HfSeS (P-3m1), 2 + 2 superlattice; PET-OMAD-S+D3(BJ) (machine-learned potential); bulk modulus B0 44 GPa